DFT results

We ran DFT (PBEsol) on the (001) surface of diamond cubic Si (space group Fd-3m) (5.4 Å film, hydrogen-capped) and found that its CBM depth below vacuum is 3.5 eV.

When an Au$_{4}$O$_{3}$S$_{3}$(1 0 0) slab (space group C2) (8.6 Å film) is calculated with DFT-LDA, the CBM depth below vacuum is 5.9 eV.

We ran HSE06 hybrid DFT on a layered hexagonal aluminum nitride(11$\bar{2}$0) slab (9.9 Å film) and found that its CBM depth below vacuum is 2.3 eV. In experiments on AlN (phase not stated), the electron affinity is 1.9 eV (clean surface, approximate).

When the (010) surface of In3GaN4 (space group Cm) (8.6 Å film) is calculated with optB88-vdW, the CBM depth below vacuum is 4.9 eV.

We ran DFT (PBEsol) on a PbSnSeTe(11$\bar{2}$0) slab (space group R3m) (4.4 Å film) and found that its CBM depth below vacuum is 3.6 eV.

We ran DFT (PBEsol) on an ordered In$_{0.5}$Ga$_{0.5}$Sb(11$\bar{2}$0) slab (space group P3m1) (4.4 Å film) and found that its CBM depth below vacuum is 3.8 eV.

When a thin (11$\bar{2}$0)-oriented layer of ordered Hg$_{0.4}$Zn$_{0.6}$S (about 8 Å thick (on the ordered crystal's own axes)) is calculated with r²SCAN+rVV10, the CBM depth below vacuum is 4.3 eV.

When an ultrathin sheet of MoSSe (under +1% of biaxial strain in its plane) is calculated with r2SCAN meta-GGA (remark: doubtful), the CBM depth below vacuum is 3.8 eV.

When the (11-20) surface of NaSnP (space group P63mc) (7.9 Å film) is calculated with DFT (PBEsol), the CBM depth below vacuum is 2.5 eV.

We ran HSE06@PBE on the (1 1 0) face of cesium fluorosilicate (Cs$_{2}$SiF$_{6}$) (space group Fm$\bar{3}$m) (6.3 Å film) and found that its CBM depth below vacuum is 1.1 eV.

We ran DFT (PBE) on an ultrathin sheet of Zr$_{3}$Se$_{2}$S$_{4}$ and found that its CBM depth below vacuum is 5.2 eV.

When a Mg$_{5}$ZnO$_{6}$(1 0 0) slab (space group C2/m) (12.7 Å film) is calculated with r2SCAN meta-GGA, the CBM depth below vacuum is 1.4 eV.

When an ordered Zr$_{0.5}$Ti$_{0.5}$O$_{2}$(0 0 1) slab (space group P2/c) (10.2 Å film) is calculated with DFT (PBEsol), the CBM depth below vacuum is 3.9 eV.

We ran rev-vdW-DF2 on an ultrathin sheet of Hf$_{2}$ZrSSe$_{5}$ (space group Cm) (2 layers) and found that its CBM depth below vacuum is 5.3 eV.

When a β-lead(II) fluoride(1 1 1) slab (6.9 Å film) is calculated with DFT (PBE), the CBM depth below vacuum is 2.1 eV.

We ran PBE0@PBE on a MgCdZn$_{2}$Te$_{4}$(0 1 0) slab (space group Cm) (6.6 Å film) and found that its CBM depth below vacuum is 3.0 eV.